Calculated properties

Calculations on Sr2TiRuO6 [P4/mmm] with PET-OMat-S (machine-learned potential) yield an atomic volume of 12.3 Å³ per atom.

Calculations on Mo$_4$InSe$_8$ [F$\bar{4}$3m, #216] (-1.5% uniaxial strain along [110]) with PBEsol yield an atomic volume of 20.7 Å³ per atom.